First-principles data

When the recoil ejection of AlF from the surface of initially bare Al(111), then modified (added F: 4.8 per nm²) (kick along the outward normal to the group AlF as a whole with ligands that it shared with its neighbours, which has 8 Al-Al and 1 F-Al bonds to the surface and whose Al lies 4.36 Å below the highest atom, 0.83 nm² cell at 0 K, one trajectory after a recoil of 5.486 eV) is calculated with r2SCAN molecular dynamics, the out-of-plane translational kinetic energy of the AlF group at time 154.19 fs is 0.48 eV, the out-of-plane translational kinetic energy of the AlF group at time 190.15 fs is 0.42 eV, the out-of-plane translational kinetic energy of the AlF group at time 229.38 fs is 0.31 eV and the out-of-plane translational kinetic energy of the AlF group at time 275.14 fs is 0.26 eV.

We ran r2SCAN molecular dynamics on the recoil ejection of AlF from the surface of reconstructed amorphous Al$_2$O$_3$ with OH, then OH replaced by F at 3.6 per nm² (28.56 eV recoil along the outward surface normal applied to AlF as a unit, bridging ligands included, 4 Al-O and 1 F-Al surface bonds, Al 2.39 Å beneath the topmost atom, 1.11 nm² supercell, T = 0 K, single MD trajectory) (remark: a learned potential made the glass) and found that its out-of-plane translational kinetic energy of the AlF group at time 4.98 fs is 26.48 eV, its out-of-plane translational kinetic energy of the AlF group at time 10.23 fs is 23.06 eV, its out-of-plane translational kinetic energy of the AlF group at time 14.8 fs is 20.35 eV, its out-of-plane translational kinetic energy of the AlF group at time 20.57 fs is 17.08 eV, its out-of-plane translational kinetic energy of the AlF group at time 27.42 fs is 13.43 eV and its out-of-plane translational kinetic energy of the AlF group at time 34.05 fs is 10.36 eV.